Q: What does DFT-r2SCAN give for an O atom (bonded to 2 In, 1 Ga and 1 Zn; 2.53 Å from the defect) at interstitial H (charge -1; as H on metal; nearest metals Ga at 1.6 Å, Zn at 2.0 Å, Ga at 2.8 Å, In at 3.0 Å and Ga at 3.3 Å) in amorphous InGaZnO4 (remark: not checked against measurements; a learned potential made the glass; usually not the lowest form at this charge; includes a lasting rearrangement of the glass; without the cell's charged background, about 0.2 eV higher per unit of positive charge; with the core hole its sign may differ)?
A: The initial-state O 1s binding energy relative to the average for oxygen in the defect-free film is 0.10 eV and the change in the atom's initial-state O 1s binding energy on introducing the defect is -0.20 eV.